- monoclinic Mg2BN2Br (C2/c): DFT (r2SCAN) total magnetic moment per atom 0.00 Bohr magnetons per atom
- cubic K3TaSe4 (P-43m): DFT (PBE) total magnetic moment per atom 0.00 Bohr magnetons per atom